Simulation summary

Formula & Space group & Case & Method & Remark & Result \\
\hline
wurtzite aluminium nitride & P6$_{3}$mc & Ti$_{\mathrm{Al}}$-H$_{\mathrm{i}}$ associate, net spin 0 μB at charge +2 and 1 μB at charge +1, in a metastable form at charge +2 & r2SCAN & one charge is never the lowest (negative U); the pair isn't bound at some charges & generalized coordinate change ΔQ, charge states +2/+1 1.23 amu^½ Å; largest atomic displacement between the +2 and +1 charge states 0.11 angstrom \\
4H-SiC & P63mc & vanadium (V, which isn't a vacancy) on Si's site next to interstitial H, on the hexagonal site of Si, net spin 2 μB at charge 0 and 1 μB at charge -1, in a metastable form at charge 0 & HISS & - & generalized coordinate change ΔQ, charge states 0/-1 3.04 amu^½ Å; largest atomic displacement between the 0 and -1 charge states 1.54 angstrom \\
cubic diindium trioxide & - & point defect N$_{\mathrm{i}}$, net spin 1 μB at charge +4 and 0 μB at charge +3, in a metastable form at charge +3 & DD-r2SCAN & the same atoms are lower as another defect & generalized coordinate change ΔQ, charge states +4/+3 3.23 amu^½ Å; largest atomic displacement between the +4 and +3 charge states 0.27 angstrom \\
germanium-I & - & As$_{\mathrm{Ge}}$-C$_{\mathrm{Ge}}$ associate, net spin 0 μB at charge +1 and 1 μB at charge 0 & DD-r2SCAN & the pair isn't bound at some charges & generalized coordinate change ΔQ, charge states +1/0 5.46 amu^½ Å; largest atomic displacement between the +1 and 0 charge states 0.60 angstrom \\
monoclinic hafnium(IV) oxide & - & Si$_{\mathrm{Hf}}$-H$_{\mathrm{i}}$ associate, net spin 0 μB at charge +1 and 1 μB at charge 0 & DD-r2SCAN & one charge is never the lowest (negative U) & generalized coordinate change ΔQ, charge states +1/0 5.43 amu^½ Å; largest atomic displacement between the +1 and 0 charge states 0.61 angstrom \\
alpha-quartz silicon(IV) oxide & - & F$_{\mathrm{O}}$-V$_{\mathrm{O}}$ associate, net spin 1 μB at charge 0 and 0 μB at charge -1, in a metastable form at charge -1 & HISS & - & generalized coordinate change ΔQ, charge states 0/-1 2.66 amu^½ Å; largest atomic displacement between the 0 and -1 charge states 0.34 angstrom \\
rutile GeO2 & P42/mnm & Nb on Ge's site, net spin 0 μB at charge +1 and 1 μB at charge 0 & DD-r2SCAN & - & generalized coordinate change ΔQ, charge states +1/0 1.05 amu^½ Å; largest atomic displacement between the +1 and 0 charge states 0.07 angstrom \\
fluorite calcium difluoride & - & point defect H$_{\mathrm{i}}$, net spin 0 μB at charge +1 and 1 μB at charge 0 & HSE06 & one charge is never the lowest (negative U) & generalized coordinate change ΔQ, charge states +1/0 4.57 amu^½ Å; largest atomic displacement between the +1 and 0 charge states 1.92 angstrom \\